First-principles data

According to GGA-PBEsol, Zn substituting for Ga in In3GaP2Sb2 in R3m (1 in 4) has an electronic DOS in a window of about ±0.4 eV centered on the Fermi energy of 0.126 states/eV per atom.